DFT results

Calculations on MgAl₂O₄ spinel with PBEsol's bands and phonons, by Fröhlich's formula yield a Fröhlich coupling constant α of the more strongly coupled carrier of 6.6.
Calculations on RhTaO4 (I41md) with PBEsol's bands and phonons, by Fröhlich's formula yield a Fröhlich coupling constant α of the more strongly coupled carrier of 2.1.